Computed values

crystal & symmetry & method & remark & energy of mixing from ScZrCoZn and ScZrNiZn in the P4mm structure [meV/atom] \\
\hline
Zn$_{2}$NiCoZr$_{2}$Sc$_{2}$ & I4mm, No. 107 & LDA+SOC & doubtful: it includes the strain energy of another functional's geometry & -15.04 \\